Formula	Case	Method	Remark	ΔE_elec of the reactant complex vs. separated reactants [kJ mol⁻¹]	Electronic energy of the first transition state (Si-F bond formation) relative to the separated reactants [kJ mol⁻¹]	First-intermediate (adduct) electronic energy relative to the free reactants [kJ mol⁻¹]	ZPE-uncorrected electronic energy of TS2 relative to separated reactants, Si-F forming plus H transfer [kJ mol⁻¹]	E_elec rel. to isolated reactants (2nd intermediate, adduct) [kJ mol⁻¹]	Electronic energy of the third transition state relative to the separated reactants (Si-Si breaks) [kJ/mol]
aqueous-phase reaction of HF2⁻ and NH4⁺ with the silicon cluster model SiHF2-SiH3 that breaks the Si–Si bond	extra explicit H2O: 3, etchant: 1 mol/L, preassociated, mechanism: associative	ωB97M-V/SMD//B3LYP-D4	this method missed its lab check	-34.1	-33.7	-61.2	-35.3	-44.3	-3.1